First-principles data

When an N atom (bonded to 2 H and N, and to Al of the surface) of intact adsorbed N2H4 on F/a-Al$_2$O$_3$ at 7.2 F atoms nm⁻² (coverage 0.90 × 10¹⁴ cm⁻²) is calculated with PBEsol ΔSCF on r²SCAN+rVV10 geometries (remark: not checked against measurements; one small patch, and a learned potential made the glass; the surface is metastable, as it has a lower form), the core-level N 1s binding-energy shift (relative to N bonded to 2 H and N in gaseous N2H4) is 2.29 eV.
We ran ωB97X-D3(BJ) on the gas-phase reaction H2O + Si(NH2)4 → NH3 + Si(OH)(NH2)3 (second reactant: a molecular model of an amino group; surface modeled: silicon nitride) and found that its reaction entropy at 298 K and 1 bar is 21.1 J/(mol K) and its zero-point contribution to the reaction enthalpy is 1.6 kJ/mol.